formula, space group, theory, result
Cs2NiU3O12, R-3m, r2SCAN+U, conduction-band effective mass parallel to the ab plane 34 mₑ
Ca₂BiAt, "R3̄m, no. 166", r2SCAN+rVV10, conduction-band effective mass parallel to the ab plane 0.18 mₑ; electron effective mass along [001] 0.25 mₑ